Computed values

We ran hybrid DFT (HSE06) on an extra hydrogen atom in an interstitial position near the SiO2/SiC(11-20) boundary (4H polytype) (in 4H-SiC at 6.8 Å from interface 1, charge-dependent bonding: 1 C + 1 Si (+1), 4 Si (-1)) (remark: one site in one model; shallow levels aren't counted; its depth differs with its charge) and found that its equilibrium defect charge at EF − EV = 0, referenced to the 4H-SiC valence band is 1 e and its equilibrium defect charge with EF aligned to the bottom of the conduction band of 4H-SiC is -1 e.